First-principles data

PBEsol predicts that NiCuIn4 in P4/mmm (at 1.5 GPa) has a lowest zone-center optical phonon frequency (negative if imaginary) of 77.53 1/cm.
PBEsol gives LiInO2 in I41/amd a lowest zone-center optical phonon frequency (negative if imaginary) of 125.6 1/cm.